Calculated properties

- monoclinic FeCoPtNi (space group Cm, no. 8): TPSS (remark: doubtful: it includes the strain energy of another functional's geometry) alloy formation enthalpy from the Pmm2 parent compounds FePt<sub>2</sub>Ni and FeCo<sub>2</sub>Ni -13.07 meV atom⁻¹